DFT results

transition-state theory on r2SCAN+rVV10 gives the reaction B-O + NH3 → B-NH2 + H-O of one molecule with one B-O bond in BSG oxide with a 4:15 B-to-Si atomic ratio (simulation cell Si₃₀B₈O₇₂) (site selected for a low-lying product state, B–O distance 1.37 Å, first shell of 3 O for the attacked B and 2 B for the leaving O, B–O–B = 130°) (remark: not checked against measurements; the glass is a bond-switching model; no tunnelling or back reaction) a common logarithm of the preexponential factor A in s⁻¹ (T = 25 °C, zero-point contribution included) of 14.7, a log10 rate coefficient (s⁻¹, molecule already at the bond, 400 °C) of 3.4, a log10 of the rate in s⁻¹, normalized per bond, at the equilibrium gas loading for 1 bar and 400 °C of 1.9, a common logarithm of the preexponential factor A in s⁻¹ (T = 400 °C, zero-point contribution included) of 13.8, a log10 rate coefficient (s⁻¹, molecule already at the bond, 900 °C) of 7.5 and a log10 of the rate in s⁻¹, normalized per bond, at the equilibrium gas loading for 1 bar and 900 °C of 3.4. transition-state theory on r2SCAN+rVV10 predicts that the reaction Ge-O + H2 → Ge-H + H-O of one molecule with one Ge-O bond in glassy GeO₂ (one typical bond, r = 1.75 Å, θ(Ge–O–Ge) = 132°, nearest neighbors of attacked Ge: 4 O, of leaving O: 2 Ge) (remark: not checked against measurements; a learned potential made the glass; reducing the cations instead may be far more favourable; no tunnelling or back reaction) has a common logarithm of the preexponential factor A in s⁻¹ (T = 25 °C, zero-point contribution included) of 10.2, a log10 rate coefficient (s⁻¹, molecule already at the bond, 400 °C) of -5.2, a log10 of the rate in s⁻¹, normalized per bond, at the equilibrium gas loading for 1 bar and 400 °C of -8.2, a common logarithm of the preexponential factor A in s⁻¹ (T = 400 °C, zero-point contribution included) of 9.9, a log10 rate coefficient (s⁻¹, molecule already at the bond, 900 °C) of 1.0 and a log10 of the rate in s⁻¹, normalized per bond, at the equilibrium gas loading for 1 bar and 900 °C of -1.8. transition-state theory on r2SCAN+rVV10 gives the reaction Si-CH3 + NH3 → Si-NH2 + CH4 of one molecule with one Si-CH3 bond in p-OSG (SiCOH) with 2 CH3 per 3 Si (cell composition Si₂₇C₁₈O₄₅H₅₄) (a single typical 1.84 Å bond between the attacked Si (bound to 3 O, 1 C) and the leaving C (bound to 3 H, 1 Si, angles to the bond 109°, 111°, 112°)) (remark: not checked against measurements; the glass is a bond-switching model; no tunnelling or back reaction) a common logarithm of the preexponential factor A in s⁻¹ (T = 900 °C, zero-point contribution included) of 11.3. transition-state theory on r2SCAN+rVV10 predicts that the reaction B-N + NH3 → B-NH2 + H-N of one molecule with one B-N bond in sp²-bonded a-BN (attack on the B of one BN3 unit, at a 1.51 Å bond selected for a low-lying TS and product, leaving N shared by 3 B at 105° and 135° to that bond) (remark: not checked against measurements; the glass is a bond-switching model; the highest of 2 saddles; the molecule is no longer intact at the start; no tunnelling or back reaction) has a common logarithm of the preexponential factor A in s⁻¹ (T = 25 °C, zero-point contribution included) of 14.7, a log10 rate coefficient (s⁻¹, molecule already at the bond, 400 °C) of 9.1, a common logarithm of the preexponential factor A in s⁻¹ (T = 400 °C, zero-point contribution included) of 13.8, a log10 rate coefficient (s⁻¹, molecule already at the bond, 900 °C) of 10.8 and a common logarithm of the preexponential factor A in s⁻¹ (T = 900 °C, zero-point contribution included) of 13.5.